{"formula": "Yb3Ag2HgGe3", "sg": "Ima2", "xc": "GGA-PBEsol", "energy relative to the Amm2 order [meV/atom]": 4.126}
{"formula": "Pt3ZnPbSb", "sg": "P21/m", "xc": "SevenNet-l3i5 (machine-learned potential)", "remark": "doubtful: it relaxed to a cell whose proportions differ from the given one's by over 8%", "energy relative to the Amm2 order [meV/atom]": -21.07}